We ran HSE06-D3(BJ)//r²SCAN+rVV10 on the etch step (*Si)2(*SiCl)SiCl + Br(g) → Si-Br-Si, with the radical bridging the two atoms whose bond has parted (Br• breaking the Si-Si dimer bond) on Si(100)-(2×1), with one Cl on each dimer atom (1.18 nm² cell) (remark: this method missed its lab check on barriers; a barrierless path may exist; its electronic state is in doubt; other bonds change too; semilocal DFT tends to lower or remove radicals' barriers; the path was followed in a higher electronic state; the saddle covers only part of the step) and found that its transition-state energy relative to the final state, E_TS − E_FS is 0.97 eV.
When an O3≡Si• dangling bond near the SiO2/Si0.75Ge0.25(001) interface, with the Si0.75Ge0.25 pseudomorphically strained to Si (3.6 Å into the amorphous SiO2 from interface 2, total charge 0, reaction: Si-H + NH3 → Si-NH2 + H2) is calculated with RPBE (remark: one path at one site in one model; the products have a lower arrangement; not checked against measurements), the back-reaction barrier, E_b,rev is 1.51 eV.
We ran RPBE//r²SCAN+rVV10 on the etch step (*Ge)(*Si)(*SiF)GeF + F(g) → (*Ge)(*Si)GeF2 + *SiF• (F• breaking the Ge-Si dimer bond, from the Ge side) on Si0.5Ge0.5(100)-(2×1) surface, each dimer atom capped by one F (at a site where one Ge atom starts bonded to F at 1.74, Si at 2.40, Si at 2.47, Ge at 2.44 Å, 1.22 nm² cell) (remark: r2SCAN+rVV10 missed its lab check on barriers; a barrierless path may exist; a lower path may exist; any barrier to the etchant's arrival is left out; its electronic state is in doubt; one random arrangement of the alloy; semilocal DFT tends to lower or remove radicals' barriers; the saddle covers only a later part of the step; the saddle covers only part of the step) and found that its transition-state energy relative to the final state, E_TS − E_FS is 0.30 eV.